| Compound | Space group | Theory | Remark | ΔH_mix relative to SrAg5 (F-43m) and SrCu5 (F-43m) [meV per atom] |
|---|---|---|---|---|
| SrCu2Ag3 | R3m | PBEsol+D3(BJ) | doubtful: the cell and its end members may not have kept one structure | 97.89 |
| SrCu4Ag | R3m | PBEsol | doubtful | 24.87 |